Calculated properties

BaSrZr2O6 (Pmm2) by MACE-MPA-0 (machine-learned potential) → lowest optical phonon at the zone centre (negative if imaginary) 53.97 cm⁻¹